r2SCAN+U+rVV10 gives Fe(OH)Cl (P21/c) an exfoliation energy of 28.0 meV/Å², an exfoliation energy of 69 meV/atom, a layer ionisation energy of 5.57 eV and a layer electron affinity of 2.17 eV.
r2SCAN+U predicts that Cu2V6O15 (P-1) has a site moments (Cu) of -0.09 μB.
r2SCAN with HSE06 band edges predicts that Ba vacancy in Ba2YTaO6 (I4/m) (remark: further charges may be stable) has an emission width at 300 K (electron capture at charge -1) of 0.68 eV.
DD-RSH-CAM predicts that the point defect Na_Sr in cubic LiSr2(CN2)Br3 (Fd-3m) (remark: further charges may be stable) has a transition level above valence band (0/-1) of 1.69 eV and a transition level below conduction band (0/-1) of 5.02 eV.
r²SCAN predicts that a random mixed crystal of Cu1.75Au0.25O (Pn-3m) has a mean nearest neighbour distances (Cu–O) of 1.84 Å and a mean nearest neighbour distances (Au–O) of 2.05 Å.
HSE06 gives monoclinic tin arsenide (SnAs) (C2/m) a calculated layer band gap of 1.81 eV.
r²SCAN gives the (100) surface of Zr2Al3 (Fdd2) (ending in ZrAl over Al) a surface energy of 1.86 J/m².
r2SCAN with HSE06 band edges predicts that the point defect F_O in tetragonal erbium pyrogermanate (8b lattice site, (x, y, z) = (0.03, 0.08, 0.87), growth limit where this defect forms most easily) has a formation energy with Fermi level in mid gap of 0.39 eV.
r²SCAN gives a dilute V solute in HfTi7N8 (Fm-3m) (remark: it replaces Hf) a heat of solution at saturation of -0.17 eV, a change of volume of -5.2 Å³ per solute atom and a solute moment of 1.4 μB.
HSE06 predicts that the point defect Ru_Ta in anosovite-type tantalum(V) nitride (8f site at (0, 0.13, 0.56)) has an emission width at 300 K (hole capture at charge -1) of 0.46 eV.
r2SCAN with HSE06 band edges predicts that the point defect H_i in monoclinic BeAs2 (C2/c) (optimal growth conditions for forming the defect) (remark: further charges may be stable) has a formation energy with Fermi level in mid gap of 2.14 eV.
HSE06 predicts that the point defect Al_Mg in monoclinic ordered Mg0.125Zn0.875O (Cm) has a transition level above valence band (+1/0) of 2.77 eV and a transition level below conduction band (+1/0) of 0.04 eV.
HSE06 predicts that the point defect C_Sb in cubic ordered GaSb0.75As0.25 (P-43m) has a transition level above valence band (0/-1) of 0.02 eV and a transition level below conduction band (0/-1) of 0.45 eV.
r²SCAN predicts that the (101) face of tetragonal AgBiF4 (I4_1/amd) (terminated by a half-occupied layer of F, with Ag beneath) has an outer atoms move out from slab middle (F) of -0.25 Å.
r2SCAN+rVV10 with HSE06 band edges predicts that the point defect N_O in monoclinic C12H16CaK2N12O16 (C2/m) (on the 8j site with fractional coordinates 0.2, 0.15, 0.68) has a unpaired electrons (charge +1) of 0.00, a unpaired electrons (charge 0) of 1 and a unpaired electrons (charge -1) of 0.00.
r²SCAN gives the (10-11) face of hexagonal DyZn5 (P6/mmm) (Zn-terminated, with Zn and DyZn2 beneath and, on the other side, Zn-terminated, with DyZn2 beneath) a mean surface energy of 1.41 J/m² and a mean tensile surface stress averaged over directions of 1.5 N/m.
r²SCAN gives the (110) face of AuCu3-type ScIn3 (Pm-3m) (terminated by a half-occupied layer of ScIn, with 2 In beneath) an outer atoms move out from slab middle (Sc) of -0.31 Å and an outer atoms move out from slab middle (In) of 0.08 Å.
r²SCAN predicts that the (001) surface of NaLi3(NH2)4 (I-4) (ending in half a plane of Na over 2 H, from the bulk band edges) has an ionization potential of 4.23 eV.
r²SCAN gives a self-trapped hole in Ba2BiSbO6 (R-3) (remark: no self-trapped carrier was found) a trapping energy of 0.00 eV.
r²SCAN predicts that dilute-limit Si incorporation in epsilon1-copper germanide (remark: it replaces Ge; with a chemical potential of 0.0 eV for the replaced atom) has a heat of solution from its element of -0.28 eV.
HSE06 predicts that F vacancy diffusion in yttrium fluoride (YF3) (orthorhombic, +1 charge state) (remark: not checked against measurements) has a migration barrier (one hop, over the third shortest distance, 2.58 Å) of 0.25 eV.
HSE06 gives interstitial N in Hf2N2S (Immm) a transition level above valence band (0/-1) of 1.07 eV, a transition level below conduction band (0/-1) of 2.14 eV, a transition level above valence band (-1/-3) of 3.09 eV and a transition level below conduction band (-1/-3) of 0.11 eV.
r²SCAN predicts that the (110) face of cubic Zr2TiAl (Fm-3m) (Zr2TiAl-terminated, with Zr2TiAl beneath) has a tensile surface stress averaged over directions of 1.4 N/m.
HSE06 predicts that the (F_O + V_Hf) complex in m-hafnia (remark: the host may rearrange around F_O–v_Hf(-1)) has a net spin moment (charge -1) of 0 μB.